DFT results

According to r2SCAN and HSE06, Ba₂CuO₂F₂ (No. 139) has an electronic permittivity of 3.51, an ionic permittivity of 8.67, a refractive index of 1.87, a birefringence of 0.212, a reflectance below the gap of 0.092 and an electronic polarisability of 12.2 Å³ per formula unit.